Compound; Space group; Case; Theory; Remark; Result
Tb3ONSe2; C2/m; -; r²SCAN with HSE06 band edges; -; "Fermi-level limit for hole doping measured upward from the top of the valence band 1.50 eV; n-type doping limit below the CBM 0.09 eV"
Cs2WS4(101) slab; Pnma, no. 62; Cs termination above 2 S and S, from the bulk band edges; HSE06; -; VBM depth below vacuum 5.57 eV
SrZrF6; Cmme, no. 67; strontium self-interstitial (Sr_i); r²SCAN with HSE06 band edges; further charges may be stable; "E(+1/+2) - E_VBM 6.90 eV; E_CBM - E(+1/+2) 1.82 eV; E(0/+1) - E_VBM 7.81 eV; E_CBM - E(0/+1) 0.91 eV"
La5RuPb3(11-20) slab; P63/mcm, no. 193; La termination above 2 Pb; r2SCAN; -; direction-averaged surface stress (tensile positive) 0.6 N/m
BaSn2O2(OH)2; P21/m, no. 11; carbon replacing oxygen (CO), reduced coordinates (0.79, 0.25, 0.71), position 2e; r²SCAN+rVV10 with HSE06 band edges; -; "zero-phonon line energy E_ZPL for capture of an electron by the defect with charge +2 1.96 eV; lattice relaxation energy for electron capture by the +2 charge state 1.20 eV; E_em (radiative e⁻ capture, initial charge +2) 0.77 eV; spectral width of the emission at room temperature (e⁻ capture, initial q = +2) 0.61 eV"
SnO2; P42/mnm; In migration by the interstitial mechanism, rutile, charge +3; r2SCAN; -; "E_mig along [0 0 1] 0.40 eV; upper limit of the migration energy for three-dimensional diffusion 1.56 eV"
SrIn2Se4; Fddd, no. 70; selenium on the indium site (SeIn), 32h site at (0.09, 0.0, 0.95); r²SCAN+rVV10 with HSE06 band edges; further charges may be stable; "zero-phonon line energy E_ZPL for capture of an electron by the defect with charge 0 1.40 eV; lattice relaxation energy for electron capture by the 0 charge state 0.85 eV; average phonon energy for electron capture in charge state 0 15 meV; lower limit on the Huang–Rhys factor for electron capture by a center of charge 0 55.3; classical CC-diagram barrier to nonradiative electron trapping by a defect of charge 0 0.09 eV; E_em (radiative e⁻ capture, initial charge 0) 0.55 eV"
Sc6FeTe2; P-62m; (11-20) surface, ending in Sc over 2 Sc; r2SCAN; -; workfunction 3.02 eV